Computed values

DFT-PBEsol gives monoclinic NiRh2Te4 [Cm, monoclinic] a mean distance from Rh to its 7 nearest neighbours of 2.693 Å and a mean distance from Ni to its 7 nearest neighbours of 2.649 Å.